DFT results

Task: estimate the r2SCAN result for an In atom (with a share of the trapped electrons; neighbours O at 2.14, 2.18, 2.23, 2.32 and 2.45 Å; nearest metal In at 3.03 Å; 2.69 Å from the defect) at interstitial H (charge -1; as a hydroxyl; nearest metals In at 2.6 Å, In at 2.7 Å, In at 2.7 Å, In at 3.0 Å and In at 3.1 Å) in amorphous In-Zn oxide (In:Zn = 5:1) (remark: not checked against measurements; a learned potential made the glass; it may ionize in a larger cell; metals trap two of the electrons, and in HSE06 such forms are almost never as stable as charge +1; includes a lasting rearrangement of the glass; without the cell's charged background, about 0.2 eV higher per unit of positive charge; with the core hole its sign may differ).
Answer: initial-state In 1s core-level shift (CLS) from the mean In binding energy in the defect-free film 0.22 eV and initial-state ΔBE(In 1s) vs. the same atom without the defect 0.06 eV

Task: estimate the r2SCAN result for an In atom (bonded to 5 O; 2.49 Å from the defect) at an O vacancy holding one H (charge -1; as H on metal; the missing O was bonded to 2 In and 2 Zn; nearest metals Zn at 2.1 Å, Zn at 2.2 Å, In at 2.5 Å, In at 2.5 Å and In at 3.2 Å) in a-In-Zn-O (cation ratio In:Zn = 2:1) (remark: not checked against measurements; a learned potential made the glass; the structure isn't a minimum in HSE06; it may ionize in a larger cell; metals trap two of the electrons, and in HSE06 such forms are almost never as stable as charge +1; includes a lasting rearrangement of the glass; without the cell's charged background, about 0.2 eV higher per unit of positive charge; with the core hole its sign may differ).
Answer: initial-state In 1s core-level shift (CLS) from the mean In binding energy in the defect-free film 0.48 eV and initial-state ΔBE(In 1s) vs. the same atom without the defect 0.42 eV

Task: estimate the r2SCAN result for an In atom (neighbours O at 2.02, 2.03, 2.06 and 2.14 Å; nearest metal In at 3.22 Å; 2.37 Å from the defect) at an O vacancy (charge +2; the missing O was bonded to 4 In; nearest metals In at 2.2 Å, In at 2.4 Å, In at 2.5 Å, In at 2.5 Å and In at 3.0 Å) in amorphous In-Ga-Zn oxide (In:Ga:Zn = 3:2:1) (remark: not checked against measurements; a learned potential made the glass; without the cell's charged background, about 0.2 eV higher per unit of positive charge; with the core hole its sign may differ).
Answer: initial-state In 1s core-level shift (CLS) from the mean In binding energy in the defect-free film 0.51 eV and initial-state ΔBE(In 1s) vs. the same atom without the defect 0.64 eV

Q: What does r2SCAN give for an In atom (bonded to 5 O; 2.54 Å from the defect) at an O vacancy holding two H (charge +2; as one H on metal and a hydroxyl; the missing O was bonded to 2 Ga; nearest metals Ga at 1.8 Å, Ga at 2.0 Å, Ga at 2.7 Å, In at 3.3 Å and In at 3.5 Å) in a-In-Ga-O (cation ratio In:Ga = 1:2) (remark: not checked against measurements; a learned potential made the glass; without the cell's charged background, about 0.2 eV higher per unit of positive charge; with the core hole its sign may differ)?
A: The initial-state In 1s core-level shift (CLS) from the mean In binding energy in the defect-free film is 0.54 eV and the initial-state ΔBE(In 1s) vs. the same atom without the defect is 0.01 eV.

Q: What does r2SCAN give for an In atom (bonded to 6 O; 2.48 Å from the defect) at an O vacancy (charge +2; the missing O was bonded to 3 In and 1 Ga; nearest metals In at 2.0 Å, In at 2.1 Å, Ga at 2.3 Å, In at 2.5 Å and Ga at 3.3 Å) in a-In-Ga-O (cation ratio In:Ga = 1:1) (remark: not checked against measurements; a learned potential made the glass; without the cell's charged background, about 0.2 eV higher per unit of positive charge; with the core hole its sign may differ)?
A: The initial-state In 1s core-level shift (CLS) from the mean In binding energy in the defect-free film is 0.00 eV and the initial-state ΔBE(In 1s) vs. the same atom without the defect is 0.53 eV.

Task: estimate the r2SCAN result for an In atom (bonded to 6 O; 3.53 Å from the defect) at interstitial H (charge -1; as a hydroxyl; nearest metals Zn at 2.5 Å, In at 2.6 Å, In at 2.8 Å, In at 2.9 Å and In at 3.3 Å) in amorphous In-Ga-Zn oxide (In:Ga:Zn = 10:1:1) (remark: not checked against measurements; a learned potential made the glass; it may ionize in a larger cell; metals trap two of the electrons, and in HSE06 such forms are almost never as stable as charge +1; without the cell's charged background, about 0.2 eV higher per unit of positive charge; with the core hole its sign may differ).
Answer: initial-state In 1s core-level shift (CLS) from the mean In binding energy in the defect-free film -0.17 eV and initial-state ΔBE(In 1s) vs. the same atom without the defect -0.05 eV

Task: estimate the r2SCAN result for an In atom (bonded to 6 O; 3.41 Å from the defect) at an O vacancy with one H 3.7 Å away (charge -1; as H on metal; the missing O was bonded to 2 In and 1 Ga; the metals nearest to the vacant site are In at 2.0 Å, In at 2.0 Å, In at 3.4 Å, In at 3.4 Å and In at 3.5 Å) in amorphous In-Ga oxide (In:Ga = 3:1) (remark: not checked against measurements; a learned potential made the glass; metals trap two of the electrons, and in HSE06 such forms are almost never as stable as charge +1; without the cell's charged background, about 0.2 eV higher per unit of positive charge; with the core hole its sign may differ).
Answer: initial-state In 1s core-level shift (CLS) from the mean In binding energy in the defect-free film -0.11 eV and initial-state ΔBE(In 1s) vs. the same atom without the defect -0.25 eV

Q: What does r2SCAN give for an In atom (bonded to 4 O; 3.56 Å from the defect) at an O vacancy with one H 2.6 Å away (charge -1; as H on metal; the missing O was bonded to 3 In and 1 Ga; the metals nearest to the vacant site are In at 1.7 Å, Ga at 2.2 Å, In at 2.2 Å, Ga at 2.5 Å and Ga at 3.5 Å) in amorphous In-Ga oxide (In:Ga = 2:1) (remark: not checked against measurements; a learned potential made the glass; metals trap two of the electrons, and in HSE06 such forms are almost never as stable as charge +1; without the cell's charged background, about 0.2 eV higher per unit of positive charge; with the core hole its sign may differ)?
A: The initial-state In 1s core-level shift (CLS) from the mean In binding energy in the defect-free film is 0.46 eV and the initial-state ΔBE(In 1s) vs. the same atom without the defect is 0.16 eV.

Task: estimate the r2SCAN result for an In atom (bonded to 4 O; 3.12 Å from the defect) at an O vacancy holding two H (charge +2; as one H on metal and a hydroxyl; the missing O was bonded to 1 In and 2 Ga; nearest metals Ga at 1.9 Å, In at 2.1 Å, Ga at 2.5 Å, In at 3.1 Å and Ga at 3.5 Å) in amorphous oxide with a metal composition of In:Ga:Zn = 2:3:1 (remark: not checked against measurements; a learned potential made the glass; without the cell's charged background, about 0.2 eV higher per unit of positive charge; with the core hole its sign may differ).
Answer: initial-state In 1s core-level shift (CLS) from the mean In binding energy in the defect-free film 0.38 eV and initial-state ΔBE(In 1s) vs. the same atom without the defect 0.16 eV

Task: estimate the r2SCAN result for an In atom (bonded to 4 O; 3.83 Å from the defect) at an O vacancy with one H 2.8 Å away (charge -1; as H on metal; the missing O was bonded to 2 Ga and 2 Zn; the metals nearest to the vacant site are Ga at 1.5 Å, Ga at 1.6 Å, Zn at 2.5 Å, Zn at 2.8 Å and Ga at 3.6 Å) in InGaZnO4 in a low-density amorphous state at 5.24 g/cm³ (remark: not checked against measurements; a learned potential made the glass; metals trap two of the electrons, and in HSE06 such forms are almost never as stable as charge +1; without the cell's charged background, about 0.2 eV higher per unit of positive charge; with the core hole its sign may differ).
Answer: initial-state In 1s core-level shift (CLS) from the mean In binding energy in the defect-free film 0.26 eV and initial-state ΔBE(In 1s) vs. the same atom without the defect -0.08 eV